{"formula": "amorphous InGaZnO4 with a low mass density of 5.24 g cm⁻³", "case": "In atom (neighbours O at 2.07, 2.08, 2.14, 2.15 and 2.22 Å; nearest metal Zn at 2.98 Å; 6.47 Å from the defect) at an O vacancy holding one H (charge 0; as H on metal; the missing O was bonded to 2 Ga and 1 Zn; nearest metals Ga at 1.7 Å, Zn at 2.0 Å, Ga at 2.3 Å, Zn at 3.0 Å and Zn at 3.4 Å)", "xc": "HSE06 on r2SCAN geometries", "remark": "a learned potential made the glass; it may ionize in a larger cell; this form is never the stable one in HSE06", "l = 0 component of the spin population in the atom's PAW augmentation sphere [electrons]": 0.002, "p-orbital spin population in the atom's PAW sphere [electrons]": 0.001, "d-orbital spin population in the atom's PAW sphere [electrons]": 0.001}